Crystal  Space group  Method  Bulk modulus [GPa]
rhombohedral ZrNbH4  No. 166  PET-OMat-S (machine-learned potential)  146